DFT results

## zincblende GaAs (F-43m), As(Ga)-Sn(Ga) associate, charge 0, spin 1/2, about Cs symmetry, nucleus: Sn with 4 As at 2.57 to 2.61 Å, part of the defect, 4.87 Å from the atom with the most spin
HSE06 results
site spin magnetisation (Voronoi-cell integration): 0.005 electrons
local p-channel spin population (PAW-sphere projection): 0.001 electrons
d-projected spin magnetization within the atom's PAW sphere: 0.001 electrons

## monoclinic ZrO2 (P21/c), C on O's site next to F on O's site, charge 0, spin 1/2, on the O site with 4 Zr at a mean 2.21 Å and the O site with 3 Zr at a mean 2.09 Å, about C1 symmetry, nucleus: Zr with 5 O at 2.03 to 2.30 Å, 1 C at 2.20 Å and 1 F at 2.35 Å, 2.2 Å from the atom with the most spin
r2SCAN on HSE06 geometries results
remark: this charge is never the stable one
site spin magnetisation (Voronoi-cell integration): 0.033 electrons

## zircon-type HfSiO4, Ti(Hf)-V(Si) associate, charge -3, spin 1/2, about Cs symmetry, nucleus: Hf with 8 O at 2.05 to 2.27 Å, 2.05 Å from the atom with the most spin
HSE06 results
site spin magnetisation (Voronoi-cell integration): -0.005 electrons
local p-channel spin population (PAW-sphere projection): 0.001 electrons
d-projected spin magnetization within the atom's PAW sphere: -0.005 electrons

## 4H-SiC (P6_3mc), Si(C)-O(i) associate, 4H polytype, charge -1, spin 1/2, on the hexagonal site of C, about Cs symmetry, nucleus: C with 4 Si at 1.86 to 1.89 Å, 3.28 Å from the atom with the most spin
r2SCAN on HSE06 geometries results
remark: this charge is never the stable one
site spin magnetisation (Voronoi-cell integration): 0.048 electrons

## ordered Hf0.5Zr0.5O2 (Pc), W(Hf)-V(O) associate, polar orthorhombic phase, Hf and Zr in alternate (001) planes, charge 0, spin 1, on the O site with 2 Hf and 2 Zr at a mean 2.19 Å, about C1 symmetry, nucleus: Zr with 7 O at 2.04 to 2.29 Å, 3.46 Å from the atom with the most spin
r2SCAN on HSE06 geometries results
site spin magnetisation (Voronoi-cell integration): 0.007 electrons

## wurtzite GaN (P63mc), Cd on Ga's site next to Mn on Ga's site, charge -1, spin 2, about Cs symmetry, nucleus: Mn with 4 N at 1.87 to 2.01 Å, part of the defect and with the most spin
r2SCAN on HSE06 geometries results
site spin magnetisation (Voronoi-cell integration): 3.711 electrons

## wurtzite AlN, Sc(Al)-N(i) associate, charge +1, spin 1, about Cs symmetry, nucleus: Sc with 6 N at 2.02 to 2.55 Å, part of the defect, 2.14 Å from the atom with the most spin
DD-PBE0 on HSE06 geometries results
site spin magnetisation (Voronoi-cell integration): 0.058 electrons

## monoclinic HfO2 (P2_1/c), C(O)-Ti(Hf) associate, charge +1, spin 1/2, on the O site with 3 Hf at a mean 2.08 Å, about C1 symmetry, nucleus: Ti with 1 C at 1.96 Å and 6 O at 1.99 to 2.23 Å, part of the defect, 1.96 Å from the atom with the most spin
HSE06 results
remark: this charge is never the stable one
site spin magnetisation (Voronoi-cell integration): 0.085 electrons
local s-channel spin population (PAW-sphere projection): 0.001 electrons
local p-channel spin population (PAW-sphere projection): 0.003 electrons
d-projected spin magnetization within the atom's PAW sphere: 0.073 electrons

## diamond cubic Si (Fd-3m), B(Si)-Se(Si) associate, charge 0, spin 1/2, about Cs symmetry, nucleus: Si with 3 Si at 2.34 to 2.35 Å and 1 Se at 2.53 Å, with the most spin, mean of 2 alike
PBEsol on HSE06 geometries results
remark: probably depends on the cell's size
site spin magnetisation (Voronoi-cell integration): 0.090 electrons

## tetragonal SrTiO3, vanadium at the titanium position, charge -1, spin 1, about C1 symmetry, nucleus: Ti with 6 O at 1.84 to 2.04 Å, 3.85 Å from the atom with the most spin
DD-PBE0 on HSE06 geometries results
remark: some of the distortion may be the host's own
site spin magnetisation (Voronoi-cell integration): 0.035 electrons

## Si2N2O (Cmc2_1), point defect Co(Si), charge +1, spin 3, about C1 symmetry, nucleus: Si with 1 O at 1.63 Å and 3 N at 1.71 Å, 3.18 Å from the atom with the most spin
PBEsol on HSE06 geometries results
remark: not a gapped ground state in this method
site spin magnetisation (Voronoi-cell integration): 0.015 electrons

## diamond-cubic Ge, Bi(Ge)-P(Ge) associate, at the measured lattice, charge +1, spin 1/2, about Cs symmetry, nucleus: Ge with 4 Ge at 2.43 to 2.44 Å, 3.76 Å from the atom with the most spin, mean of 2 alike
r2SCAN on HSE06 geometries results
remark: this charge is never the stable one
site spin magnetisation (Voronoi-cell integration): 0.011 electrons